Simulation summary

According to r2SCAN meta-GGA, Li3Cu2W4O16 (P1) has an average volume of lithium atoms by Bader partitioning of 2.9 Å^3, an average volume of copper atoms by Bader partitioning of 8.9 Å^3, an average volume of tungsten atoms by Bader partitioning of 9.0 Å^3 and an average volume of oxygen atoms by Bader partitioning of 13.2 Å^3.